Simulation summary

Compound & System & Theory & Remark & Calculated band gap (counting any defect levels) [eV] \\
\hline
HfO$_2$ (Pbcn, SG 60) with lanthanum at 6.25% of cation sites, charge neutrality being kept by oxygen vacancies at 1.56% of oxygen sites & clamped to the polar phase's (111) plane at +2% biaxial strain, in its own lowest orientation, one quasi-random Hf30La2O63 cell & HSE06 on r2SCAN+rVV10 geometries & not checked against measurements & 5.01 \\
antipolar Pbca-Hf$_{0.5}$Zr$_{0.5}$O$_2$ with 3.12% of the host cations replaced by strontium and 1.56% of the oxygen sites left vacant to compensate & clamped to the polar phase's (111) plane at -2% biaxial strain, in its own lowest orientation, one quasi-random Zr16Hf15SrO63 cell & r2SCAN+rVV10 & not checked against measurements & 4.52 \\